First-principles data

1. Ni3PtSi4 (Pm): optB88-vdW DOS near EF (about ±0.4 eV) 0.294 states/eV per atom
2. LaIBr (P-6m2), neutral Br-on-I antisite defect, 24-atom host supercell, chemical potentials taken from the elemental phases: PET-OMat-S (machine-learned potential) (remark: doubtful: it includes the strain energy of another functional's geometry) defect formation energy -0.67 eV